{"compound": "hydroxylated α-Al2O3(0001), with 15.3 bridging OH per nm²", "system": "C atom (bonded to 3 H and Al; C-Al 1.98 Å; one of 2 alike) of intact adsorbed Al2Me6, coverage 0.73 per nm²", "method": "HSE06 ΔSCF on r²SCAN+rVV10 geometries", "remark": "not checked against measurements; partly dissociated, with a bond stretched by over 18%", "core-level C 1s binding-energy shift (relative to C bonded to 3 H and Al in gaseous Al2Me6) [eV]": -1.59}
{"compound": "hydroxylated monoclinic HfO₂(001) surface (7.6 bridging OH/nm²)", "system": "C atom (bonded to H and 2 C; one of 5 alike) of intact adsorbed aniline, adsorbate coverage of 0.95 per nm²", "method": "r²SCAN ΔSCF on r²SCAN+rVV10 geometries", "remark": "not checked against measurements", "core-level C 1s binding-energy shift relative to C bonded to H and 2 C in gaseous aniline, a mean over 5 such atoms [eV]": -0.05, "initial-state part of the C 1s shift (relative to C bonded to H and 2 C in gaseous aniline, a mean over 5 such atoms) [eV]": 0.94, "final-state (screening) part of the C 1s shift (relative to C bonded to H and 2 C in gaseous aniline, a mean over 5 such atoms) [eV]": -0.99}
{"compound": "surface of dried amorphous SiO₂, with exposed Si atoms under strain and 1.4 free OH per square nanometre", "system": "C atom (bonded to 3 H and N; one of 6 alike) of intact adsorbed ZrCp(NMe2)3, adsorbate coverage of 0.69 per nm²", "method": "HSE06 ΔSCF on r²SCAN+rVV10 geometries", "remark": "not checked against measurements; one small patch, and a learned potential made the glass; the surface is metastable, as it has a lower form; partly dissociated, with a bond stretched by over 18%; at best metastable, as a reacted form is lower", "C 1s CLS w.r.t. C coordinated to 3 H and 1 N in the free CpZr(NMe2)3 molecule [eV]": 0.94}